| Formula | System | Theory | Remark | log10 uptake rate on W(110) minus log10 uptake rate on Si$_3$N$_4$ at 150 °C | log10 uptake rate on W(110) minus log10 uptake rate on Si$_3$N$_4$ at 250 °C | log10 uptake rate on W(110) minus log10 uptake rate on Si$_3$N$_4$ at 350 °C |
|---|---|---|---|---|---|---|
| bare W(110) versus amorphous Si3N4 with 4.3 NH2 and 4.3 NH per nm² | initial uptake of tetrakis(dimethylamido)hafnium after the inhibitor isopropanol (100 Pa; a layer with a one-molecule gap in each cell wherever it stays), precursor at 10 Pa | transition-state theory on r²SCAN+rVV10 (no better than guessing on published processes) | this method missed its lab check on sticking probabilities; first steps on ideal surfaces, not a film's selectivity; one patch of a glass that a learned potential made; the slab has a lower form; this approach missed its lab check on selectivity; uptake on Si3N4 is rough; uptake on W(110) is rough | -11.2 | -9.4 | -8.0 |